{"formula": "the reactant complex of the gas-phase ligand exchange Sn(N(CH3)2)4 + Al(CH3)3 → Sn(N(CH3)2)3(CH3) + Al(N(CH3)2)(CH3)2", "case": "singlet", "xc": "ωB97X-D3(BJ)", "length of the Sn–N bond that is cleaved in the reaction [Å]": 2.10, "Mayer bond order of the Sn–N bond broken in the reaction": 0.67, "length of the Al–C bond that is cleaved in the reaction [Å]": 1.99, "Mayer bond order of the Al–C bond broken in the reaction": 1.02, "Sn–C distance (bond formed in the reaction) [Å]": 3.42, "Mayer bond order of the new Sn–C bond made by the reaction": 0.08}